Compound, Theory, Remark, Result
Bi(0001) on top of wurtzite-structured BeO(10−10), r²SCAN+rVV10, -, equilibrium interface separation d_eq 3.23 Å
P-3m1 Hf2N2S(0001) with a Pna2_1 ZnGeN2(100) overlayer, r²SCAN+rVV10, -, separation work 1.79 J/m²; shortest nearest-neighbour distance across the interface 1.93 Å; interface dipole -0.0280 eV
R-3m B6O(01-12) with a Fm-3m CaO(100) overlayer, r²SCAN+rVV10, -, separation work 1.44 J/m²; shortest nearest-neighbour distance across the interface 1.46 Å; interface dipole -3.06 eV
P6_3/mmc ZrNi3(10-10) with a Pm-3m Pd3Sn(110) overlayer, r²SCAN+rVV10, -, separation work 3.43 J/m²; shortest nearest-neighbour distance across the interface 2.33 Å; contact potential across the interface -0.575 eV
"Fm-3m Ag(100)/Fm-3m RbF(100) Schottky contact, fit 2", r²SCAN+rVV10 with HSE06 band edges, this method failed a lab check: a barrier's change between two metals on one substrate, electron Schottky barrier 3.20 eV; hole Schottky barrier 4.55 eV
Pm-3m TiIr3(110) on Pnma LaRhO3(100), r²SCAN+rVV10 with HSE06 band edges, this method failed a lab check: a barrier's change between two metals on one substrate, electron Schottky barrier 1.14 eV; hole Schottky barrier 1.00 eV
Pmc2_1 ScAlN2(110) [wurtzite (10-10)]/R-3c AlF3(10-14), r²SCAN+rVV10 with HSE06 band edges, -, E_v(ScAlN2) - E_v(AlF3) 3.78 eV; E_c(ScAlN2) - E_c(AlF3) -2.76 eV
C2/c Ta2O5(100) with a Pnma Sr2Sn(100) overlayer, r²SCAN+rVV10, -, separation work 1.02 J/m²; shortest nearest-neighbour distance across the interface 2.46 Å; interface dipole -2.00 eV
Fe3Si on CdZnTe2(001), r²SCAN with HSE06 band edges, this method failed a lab check: a barrier's change between two contacts on one III–V crystal; this method failed a lab check: a barrier's change between two nitrides or other such compounds on Si or Ge, electron Schottky barrier 0.497 eV; hole Schottky barrier 0.979 eV
Fm-3m Cu(100)/Pna2_1 ZnSiN2(010) Schottky contact, r²SCAN+rVV10 with HSE06 band edges, this method failed a lab check: a barrier's change between two metals on one substrate, electron Schottky barrier 2.40 eV; hole Schottky barrier 2.48 eV
P2_1/m PbTi3O7(001) with a P-6m2 MoP(0001) overlayer, r²SCAN+rVV10, -, shortest nearest-neighbour distance across the interface 1.96 Å; interface dipole -0.289 eV
1L-SnO in contact with Ag(100), r²SCAN+rVV10, -, W_ad (unrelaxed) 0.824 J/m²; interfacial separation d_int 2.51 Å; contact work function 4.33 eV; vacuum level change (sheet-covered minus bare surface) -0.653 eV
junction between Si0.8125Ge0.0625Sn0.125 and SiGe (Ge content 78.125%) grown on Si0.5Ge0.5(001), HSE06 + SOC, -, E_c(Si0.21875Ge0.78125) - E_c(Si0.8125Ge0.0625Sn0.125) 0.292 eV; E_v(Si0.8125Ge0.0625Sn0.125) - E_v(Si0.21875Ge0.78125) -0.254 eV; calculated energy gap of Si0.8125Ge0.0625Sn0.125 0.794 eV; calculated energy gap of Si0.21875Ge0.78125 0.832 eV
P-3m1 CaMg2As2(10-11) with a R3c Ag3AsS3(11-20) overlayer, r²SCAN+rVV10, -, separation work 0.964 J/m²; shortest nearest-neighbour distance across the interface 2.44 Å; interface dipole 1.39 eV
Fm-3m Mg2Sn(111) on P21/c As2Se3(010), r²SCAN+rVV10 with HSE06 band edges, -, E_v(Mg2Sn) - E_v(As2Se3) 1.56 eV; E_c(Mg2Sn) - E_c(As2Se3) -0.368 eV
Im-3m Nb(100)/I4_1/amd In2S3(001) Schottky contact, r²SCAN+rVV10 with HSE06 band edges, this method failed a lab check: a barrier's change between two metals on one substrate, electron Schottky barrier 0.100 eV; hole Schottky barrier 1.83 eV
P4mm BaTiO3(100) with a Pm-3m RuAl(110) overlayer, r²SCAN+rVV10, -, shortest nearest-neighbour distance across the interface 1.92 Å; interface dipole 0.227 eV
Pt2Si on Ga2AsP(001), r2SCAN, -, γ_int 0.540 J/m²
"Fm-3m Al(111) on Cmc21 Si2N2O(010), fit 3", r²SCAN+rVV10 with HSE06 band edges, this method failed a lab check: a barrier's change between two metals on one substrate, electron Schottky barrier 4.13 eV; hole Schottky barrier 2.52 eV
Im-3m Mo(110) with an I4/mcm CoSn2(110) overlayer, r²SCAN+rVV10, -, separation work 3.16 J/m²; shortest nearest-neighbour distance across the interface 2.59 Å; contact potential across the interface -0.236 eV
P-1 HfZrO4(101) [baddeleyite (-101)] with a P6_222 NbGe2(10-10) overlayer, r²SCAN+rVV10, -, shortest nearest-neighbour distance across the interface 2.07 Å; interface dipole 0.286 eV
P6_3/mmc InGaO3(0001)/I4/mmm Bi2O2Te(112), r²SCAN+rVV10 with HSE06 band edges, -, E_v(InGaO3) - E_v(Bi2O2Te) -2.77 eV; E_c(InGaO3) - E_c(Bi2O2Te) 0.325 eV
R-3m RbLuSe2(10-14) with an I-42d CuBSe2(110) overlayer, r²SCAN+rVV10, -, separation work 0.380 J/m²; shortest nearest-neighbour distance across the interface 2.05 Å; interface dipole 0.912 eV
Im-3m W(110)/I4mm Pb2ZrTiO6(110) [perovskite (100)] Schottky contact, r²SCAN+rVV10 with HSE06 band edges, this method failed a lab check: a barrier's change between two metals on one substrate, hole Schottky barrier 3.02 eV
"Fd-3m Si(100) with a Pnma BaSi2O5(100) overlayer, fit 2", r²SCAN+rVV10, -, separation work 0.703 J/m²; shortest nearest-neighbour distance across the interface 1.72 Å; interface dipole -3.77 eV
Pm-3m TiTc(110) on P63/mmc Lu(0001), r²SCAN+rVV10, -, separation work 3.69 J/m²; shortest nearest-neighbour distance across the interface 2.81 Å; contact potential across the interface 1.05 eV
P2_1/c Ba2TiO4(001) with a Fm-3m NaCl(100) overlayer, r²SCAN+rVV10, -, separation work 0.486 J/m²; shortest nearest-neighbour distance across the interface 2.28 Å; interface dipole 1.33 eV
"Pmn2_1 Ag3PS4(100) with a P2_1/c ZrO2(11-1) overlayer, fit 2", r²SCAN+rVV10, -, separation work 0.728 J/m²; shortest nearest-neighbour distance across the interface 2.17 Å; interface dipole -0.267 eV
P6_3/mmc WSe2(0001) with an I4/mcm BaTe2(100) overlayer, r²SCAN+rVV10, -, separation work 0.285 J/m²; shortest nearest-neighbour distance across the interface 3.27 Å; interface dipole 0.192 eV
Fm-3m TiC(100) on P212121 BeO2H2(011), r²SCAN+rVV10, -, shortest nearest-neighbour distance across the interface 2.15 Å; interface dipole 1.53 eV
Pbcn Mo2C(111) with a P6_3/mmc Sr(10-10) overlayer, r²SCAN+rVV10, -, separation work 2.28 J/m²; shortest nearest-neighbour distance across the interface 2.61 Å; contact potential across the interface -1.57 eV
Im-3m Nb(100) on C2/m NbSb2(20-1), r²SCAN+rVV10, -, separation work 2.88 J/m²; shortest nearest-neighbour distance across the interface 2.69 Å; contact potential across the interface -1.16 eV